Task: estimate the r2SCAN0 result for CdPd7BrF15 in P1, triclinic.
Answer: volume 13 Å³/atom

Q: What does DFT-HSE06 give for InGaSb2 in I-42d?
A: The volume is 32 Å³/atom.